DFT results

When the 99Ru Mössbauer effect in RuPt₈ (I4/mmm) is calculated with r²SCAN, the isomer shift (IS) at the Ru site relative to Ru metal is -0.40 mm/s, the e²qQ for Ru is -0.10 mm/s, the electric field gradient V_zz at Ru is -1.34 ×10²¹ V/m² and the asymmetry parameter η of the Ru EFG tensor is 0.00. We ran r²SCAN on Ba2Ag4ZnIn3 (P-4m2) and found that its absorptive part of the interband relative permittivity at 0.5 eV is 57, its absorptive part of the interband relative permittivity at 0.75 eV is 41, its absorptive part of the interband relative permittivity at 1 eV is 34, its absorptive part of the interband relative permittivity at 1.25 eV is 31, its absorptive part of the interband relative permittivity at 1.5 eV is 26 and its absorptive part of the interband relative permittivity at 2 eV is 14. When TiNbO4 (Cmmm) is calculated with r2SCAN+U, the saturation magnetisation μ_0M_s is 0.17 T and the degree of spin polarisation at the Fermi energy is 77 %. We ran r²SCAN on TiMn₆Sn₆ (P6/mmm) and found that its average Bader volume of Ti is 13.8 Å^3, its average Bader volume of Mn is 13.6 Å^3 and its average Bader volume of Sn is 24.2 Å^3.